Simulation summary

LDA gives Ni substituting for Sn in L12 Pt3Sn (Pm-3m) (1 in 8) (remark: doubtful) a net spin moment of the cell of 0.000 μB.

r²SCAN+rVV10 predicts that Cl on the S site (site 1 of 4) in Cr5CsS8 (C2/m) (1 of 16 replaced) (remark: not the ground state) has a net spin moment of the cell of 31 μB and a largest spin moment on one atom of 3.066 μB.

LDA predicts that In on the Zn site in Al2Zn3Se6 (R3) (8.33% In-doped) (remark: doubtful) has a net spin moment of the cell of 0.499 μB and a largest spin moment on one atom of 0.113 μB.

r²SCAN+rVV10 gives F on the O site (next to 4 V) in V2Si2O7 (Fd-3m) (1 of 28 replaced) a net spin moment of the cell of 17 μB and a largest spin moment on one atom of 1.690 μB.

OFR2 predicts that Au on the Zr site in lanthanum zirconium oxide pyrochlore (1 of 8 replaced) has a net spin moment of the cell of 1 μB and a largest spin moment on one atom of 0.337 μB.

PBEsol+SOC gives Ru on the Nb site (site 1 of 2) in β-bismuth orthoniobate (1 of 4 replaced) a net spin moment of the cell of 2.977 μB, a largest spin moment on one atom of 1.727 μB and a largest orbital moment on one atom, in size of 0.039 μB.

LDA+U predicts that Gd on the In site in CdIn2O4 (cadmium indium oxide) (I4_1/amd) (1 of 8 replaced) has a net spin moment of the cell of 7 μB and a largest spin moment on one atom of 6.853 μB.

PBEsol+SOC predicts that N on the O site (site 2 of 2) in AlVSc2O6 (R3) (16.7% N-doped) has a net spin moment of the cell of 0.999 μB, a largest spin moment on one atom of 0.943 μB and a largest orbital moment on one atom, in size of 0.018 μB.

PBEsol gives a neutral Cd vacancy (site 3 of 3) in MgCd3Zn2O6 (Pm) (24-atom cell) a net spin moment of the cell of 1.961 μB and a largest spin moment on one atom of 0.419 μB.

r2SCAN gives a neutral Li vacancy defect in KLiSO4 (lithium potassium sulphate) (P6_3) (42 atoms per supercell) a net spin moment of the cell of 1 μB and a largest spin moment on one atom of 0.084 μB.

TM gives a neutral P vacancy defect (site 4 of 4) in Al7GaN4P4 (Cm) (48 atoms per supercell) a net spin moment of the cell of 1.065 μB and a largest spin moment on one atom of 0.115 μB.

r²SCAN+rVV10 gives a neutral Zn vacancy defect (site 4 of 5) in Zn8S4Se3Te (Pmm2) (32 atoms per supercell) (remark: doubtful: the moment doesn't fit the electron count, so bands are partly filled on this k-mesh) a net spin moment of the cell of 1.426 μB and a largest spin moment on one atom of 0.301 μB.

LDA predicts that P on the Te site in GaInSTe (P-6m2) (1 of 8 replaced) (remark: doubtful) has a net spin moment of the cell of 0.001 μB and a largest spin moment on one atom of 0.000 μB.

r2SCAN gives a neutral Ga vacancy (site 2 of 2) in AlGaN2 (P3m1) (32-atom cell) (remark: doubtful: the moment doesn't fit the electron count, so bands are partly filled on this k-mesh) a net spin moment of the cell of 2.334 μB and a largest spin moment on one atom of 0.550 μB.

r²SCANh predicts that Cr on the Sn site in Sn3PbBa4O12 (Im-3m) (1 of 6 replaced) has a net spin moment of the cell of 2 μB and a largest spin moment on one atom of 1.958 μB.

SOGGA predicts that Si on the S site (site 6 of 8) in ZnS (zinc(II) sulfide) (P3m1) (1 of 24 replaced) (remark: doubtful) has a net spin moment of the cell of 0.167 μB and a largest spin moment on one atom of 0.031 μB.

r2SCAN gives a neutral As vacancy defect in Li3As (trilithium arsenide) (P6_3/mmc) (24 atoms per supercell) (remark: doubtful: the moment doesn't fit the electron count, so bands are partly filled on this k-mesh) a net spin moment of the cell of 0.852 μB and a largest spin moment on one atom of 0.008 μB.

r2SCAN predicts that Te on the Cl site (site 2 of 3) in ZnTlCl3 (Cc) (1 of 18 replaced) has a net spin moment of the cell of 1 μB and a largest spin moment on one atom of 0.444 μB.

r²SCAN+D3(BJ)-ATM gives C on the N site (next to 1 Mg, 2 Sc and 1 Sn) in SnScMgN3 (Cc) (1 of 24 replaced) a net spin moment of the cell of 1 μB and a largest spin moment on one atom of 0.513 μB.

LDA gives Ta substituting for Se (site 1 of 2) in γ-GaSe (R3m) (12.5% Ta) (remark: doubtful) a net spin moment of the cell of 0.000 μB and a largest spin moment on one atom of 0.000 μB.

r2SCAN gives Zn on the Ge site (site 1 of 2) in alpha-germanium(IV) nitride (1 of 12 replaced) a net spin moment of the cell of 2 μB and a largest spin moment on one atom of 0.524 μB.

PBEsol predicts that a neutral Al vacancy defect (site 1 of 4) in Al4ScN5 (Cm) (50 atoms per supercell) has a net spin moment of the cell of 3 μB and a largest spin moment on one atom of 0.540 μB.

r2SCAN gives Ag on the Si site (site 1 of 2) in 4H-carborundum (2.78% Ag-doped) (remark: doubtful: the moment doesn't fit the electron count, so bands are partly filled on this k-mesh) a net spin moment of the cell of 1.22 μB and a largest spin moment on one atom of 0.232 μB.

rVV10 predicts that a neutral Ag vacancy defect (site 2 of 2) in AgPS4 (P-1) (36 atoms per supercell) has a net spin moment of the cell of 1 μB and a largest spin moment on one atom of 0.219 μB.

MS1 gives a neutral Zn vacancy (site 1 of 4) in ZnO (R3m) (32-atom cell) (remark: doubtful: the moment doesn't fit the electron count, so bands are partly filled on this k-mesh) a net spin moment of the cell of 1.766 μB and a largest spin moment on one atom of 0.408 μB.

PBEsol predicts that Na on the Ca site in V2CaO5 (P2_1/m) (1 of 4 replaced) (remark: doubtful: it relaxed to a cell whose proportions differ from the given one's by over 8%) has a net spin moment of the cell of 0.014 μB and a largest spin moment on one atom of 0.671 μB.

r2SCAN predicts that a neutral Cl vacancy defect (site 3 of 3) in FeCuCl3Br (P1) (24 atoms per supercell) has a net spin moment of the cell of 0.997 μB and a largest spin moment on one atom of 3.775 μB.

PBEsol predicts that a neutral Sn-on-Cl antisite in RbSnCl3 (rubidium trichlorostannate) (R-3) (30 atoms per supercell) has a net spin moment of the cell of 1 μB and a largest spin moment on one atom of 0.312 μB.

PBEsol gives Co on the vanadium site in VLiRb2F6 (Fm-3m) (1 of 4 replaced) a net spin moment of the cell of 8.451 μB and a largest spin moment on one atom of 2.683 μB.

r²SCAN+rVV10 gives Nb on the Hf site in HfMnF6 (Fm-3m) (1 of 4 replaced) a net spin moment of the cell of 21 μB and a largest spin moment on one atom of 4.435 μB.

r2SCAN predicts that a neutral H interstitial in PdIrCs2O6 (P-3m1) (30 atoms per supercell) (remark: not the ground state) has a net spin moment of the cell of 8 μB and a largest spin moment on one atom of 1.223 μB.

HSE06 gives MnAl (manganese aluminum) (Pm-3m) (remark: doubtful) a net spin moment of the cell of 56.54 μB.